Computed values

Formula & Space group & Method & Result \\
\hline
Y$_{2}$Pt$_{4}$GaAl$_{3}$ & #115 & r2SCAN & electronic density of states N(E$_{F}$) with SO coupling 0.49 per eV per atom \\
CsK$_{2}$CdH$_{5}$ & #140 & r2SCAN & average QTAIM charge of Cs 0.76 e; average QTAIM charge of K 0.81 e; average QTAIM charge of Cd 0.51 e; average QTAIM charge of H -0.58 e \\
C$_{8}$H$_{12}$N$_{2}$O$_{3}$ & #4 & r2SCAN+rVV10 & electron effective mass 5.00 m_0 \\
YAgAl$_{3}$ & #119 & r2SCAN & theoretical band-gap energy 0.0 eV \\